According to rVV10, SiBiS$_3$ (P$\bar{3}$1m) has a ΔH$_f$ of -0.59 eV atom⁻¹.

At the DFT-LDA level, CdZn2Se2Te (P3m1) shows a ΔH$_f$ of -0.47 eV atom⁻¹.